Simulation summary

Crystal  Case  Functional  Remark  Result
amorphous Al₂O₃ surface of 7.2 OH/nm² carrying the O-MoO₂Br* product of the MoO₂Br₂ step O-H* + MoO₂Br₂ → O-MoO₂Br* + HBr  reaction MoO2Br* + H2 → MoHOBr(OH)*, surface cell area 1.11 nm², p = 10 Pa  transition-state theory on HSE06-D3(BJ)//r²SCAN+rVV10  not checked against measurements; one patch of a glass that a learned potential made; the slab has a lower form; with estimated vibrations  log10 of the rate constant of the reaction from the adsorbed state in s⁻¹ (250 °C) -4.9
hydroxylated hexagonal La2O3(0001), with 10.0 OH per nm²  reaction Ru(tmm)(CO)3 → Ru(tmm)(CO)2* + CO (Ru(tmm)(CO)3 = tricarbonyl(trimethylenemethane)ruthenium) at a full inhibitor layer of butanethiol (bound by BuSH + OH* → C4H9S* + H2O; 5.8 per nm²), less one molecule per cell,, 1.20 nm² cell, gas at 10 Pa  transition-state theory on ωB97M-V//r²SCAN+rVV10  not checked against measurements; from a constrained structure, not a true saddle; the final products' energy is unknown; the slab has a lower form; the surface has many forms, and lower ones may exist; with estimated vibrations  log10 of the net rate per site in s⁻¹, ignoring competing reactions (150 °C) -41.4; log10 of the net rate per site in s⁻¹, ignoring competing reactions (250 °C) -33.7; log10 of the net rate per site in s⁻¹, ignoring competing reactions (350 °C) -28.5
Si(110) covered by a monolayer of hydrogen (one atom bound to each uppermost Si)  reaction Si3H8 → SiH(SiH3)2* + H* (opening one of the surface's Si-Si bonds), simulation cell cross-section 1.25 nm²  HSE06-D3(BJ)//r²SCAN+rVV10  not checked against measurements  reaction energy (from the separated reactants to the adsorbed products) 0.40 eV
clean (0001) facet of Ru  HfCl4 adsorbed on a full inhibitor layer of (dimethylamino)dimethyl(octyl)silane (bound by SiMe2(nOct)(NMe2) → SiC12H28N* + ½ H2; 1.9 per nm²), simulation cell cross-section 1.57 nm²  r²SCAN+rVV10  it binds more strongly between the inhibitors; the inhibitors move aside, over an unknown barrier  shortest distance from the molecule's Hf to an inhibitor's H 2.92 Å; height of the precursor's Hf above the undisturbed layer's top heavy atom -2.6 Å; net Bader charge of the adsorbed molecule -0.01 e
clean (110) facet of W  reaction C4H11O3Si* + H2 → Si(nBu)(OH)3 + H* at a full inhibitor layer of butyltrihydroxysilane (bound by Si(nBu)(OH)3 → SiC4H11O3* + ½ H2; 5.4 per nm²), surface cell area 1.48 nm², p = 10 Pa  transition-state theory on r²SCAN+rVV10  this method missed its lab check on layers' densities and losses; may be too slow, as its settled product isn't used  Arrhenius activation energy of desorption of the gaseous product (250 °C) 1.49 eV; log10 of the prefactor of desorption of the gaseous product in s⁻¹ (250 °C) 22.4; log10 of the rate constant of desorption of the gaseous product in s⁻¹ (250 °C) 8.0
amorphous SiO₂ surface with an OH density of 4.1 nm⁻²  reaction O-[C10H23Si]* + MoCl5 → O-MoCl4* + [C10H23Si]Cl at a full inhibitor layer of (dimethylamino)dimethyl(octyl)silane (bound by SiMe2(nOct)(NMe2) + H* → SiC10H23* + C2H7N; 2.8 per nm²), less one molecule per cell,, surface cell area 1.45 nm², p = 10 Pa  transition-state theory on HSE06-D3(BJ)//r²SCAN+rVV10  not checked against measurements; one patch of a glass that a learned potential made; the reference layer relaxed to a lower form; the slab has a lower form; with estimated vibrations  log10 of the net rate per site in s⁻¹, ignoring competing reactions (250 °C) -24.0; log10 of the net rate per site in s⁻¹, ignoring competing reactions (400 °C) -19.1; log10 of the net rate per site in s⁻¹, ignoring competing reactions (550 °C) -16.0
clean TiN(100)  reaction InMe3 → InMe2* + Me* (InMe3 = trimethylindium) at a full inhibitor layer of butanethiol (bound by BuSH → C4H9S* + ½ H2; 5.6 per nm²), less one molecule per cell,, surface cell area 1.78 nm², p = 10 Pa  transition-state theory on r²SCAN+rVV10  not checked against measurements; from a constrained structure, not a true saddle; its electronic state is in doubt; the inhibitors move aside, over an unknown barrier; the reference layer relaxed to a lower form; the top may be a constrained point on the way into the layer; with estimated vibrations  log10 of the prefactor of the reaction from the adsorbed state in s⁻¹ (250 °C) 11.2; log10 of the rate constant of the reaction from the adsorbed state in s⁻¹ (250 °C) 3.2
bare cubic TaN(100), distorted  reaction Mo(PhEt)2 → C16H19Mo* + H* (by C-H scission, with the H going to the surface's N; Mo(PhEt)2 = bis(ethylbenzene)molybdenum), 1.54 nm² cell, gas at 10 Pa  transition-state theory on r²SCAN+rVV10  this method missed its lab check on sticking probabilities; a higher saddle may lie on the way; a structure isn't fully relaxed; the adsorbed molecule has a nearly broken bond; the ideal slab's distortion is peculiar to this cell; with estimated vibrations  log10 of the prefactor of the reaction from the adsorbed state in s⁻¹ (250 °C) 13.9; log10 of the rate constant of the reaction from the adsorbed state in s⁻¹ (250 °C) 7.7
amorphous WO₃ with 4.1 × 10¹⁴ OH/cm² (model of W native oxide)  reaction [C4H9O3P]H* + MoO2Cl2 → [C4H9O3P]MoO2Cl* + HCl at a full inhibitor layer of butylphosphonic acid (bound by BuPO3H2 + OH* → PC4H10O3* + H2O; 1.4 per nm²), less one molecule per cell,, simulation cell cross-section 1.46 nm²  rev-vdW-DF2//r²SCAN+rVV10  not checked against measurements; a lower path may exist; from a constrained structure, not a true saddle; one patch of a glass that a learned potential made; the products lie above the transition state  transition-state energy (relative to the separated reactants) -0.02 eV
amorphous Ta2O5 with 4.7 OH per nm², carrying the product of Ru(chd)(CO)3 → Ru(chd)(CO)2* + CO  reaction Ru(chd)(CO)2* + H2 → Ru(chd)(CO)2(H2) (which leaves the surface), 1.27 nm² cell  rev-vdW-DF2//r²SCAN+rVV10  not checked against measurements; one patch of a glass that a learned potential made; the precursor's own reaction is doubtful; the saddle may be that of another motion; the slab has a lower form  activation barrier (from the adsorbed state) 0.55 eV; transition-state energy (relative to the separated reactants) 0.47 eV
4H-SiC(0001), with one H on each top Si atom  reaction Si-H* + Mo(PhEt)2 → Si-Mo(PhEt)(PhEt·H)* (Mo(PhEt)2 = bis(ethylbenzene)molybdenum), 0.98 nm² cell  r²SCAN+rVV10  this method missed its lab check on barriers; a higher saddle may lie on the way; a lower path may exist; crowded by its periodic images; on the hexagonally stacked one of this polytype's two terraces; other bonds change too  activation barrier (from the adsorbed state) 3.19 eV
clean (111) facet of Cu  bis(ethylcyclopentadienyl)ruthenium adsorbed on a full inhibitor layer of butylsilane (bound by SiH3(nBu) → SiC4H11* + ½ H2; 6.1 per nm²), simulation cell cross-section 1.48 nm²  rev-vdW-DF2//r²SCAN+rVV10  not checked against measurements  molecular adsorption energy (negative if bound) -0.44 eV